DFT results

Compound, Symmetry, Functional, Remark, top zone-centre optical mode [cm⁻¹]
α-metaboric acid (H₃B₃O₆), -, r2SCAN+rVV10, has imaginary modes; without LO-TO splitting, 3494
MnZnTe₂, P4̄m2, r2SCAN+rVV10, without LO-TO splitting, 204
K₂GeSe₃, P1̄, r2SCAN+rVV10, without LO-TO splitting, 316
PdSr₂TeO₆, C2/m, r²SCAN, without LO-TO splitting, 725
olivine lithium manganese arsenate, -, r2SCAN+U, without LO-TO splitting, 882
SrBa₂SeO₆, Fm3̄m, r²SCAN, without LO-TO splitting, 725
LuCu2O4, I41/a, r²SCAN, without LO-TO splitting, 662
ordered Hf₀.₈₇₅Ti₀.₁₂₅O₂, P1, r²SCAN, without LO-TO splitting, 752
orthorhombic chromium(III) molybdate, Pbcn, r2SCAN+U, without LO-TO splitting, 1008
BiAg₃F₇, Cm, r²SCAN, without LO-TO splitting, 440
TmAl3, Pm-3m, r²SCAN, without LO-TO splitting, 290
VCr₃AlS₈, R3m, r²SCAN, without LO-TO splitting, 438
GeBr2F10, P21/c, r2SCAN+rVV10, without LO-TO splitting, 720
indium dichloride, Pnna, r2SCAN+rVV10, without LO-TO splitting, 334
Ag₃P₂O₇, Imma, r²SCAN, without LO-TO splitting, 1120
NiSn2Te2F2, P-4m2, r²SCAN, has imaginary modes; without LO-TO splitting, 207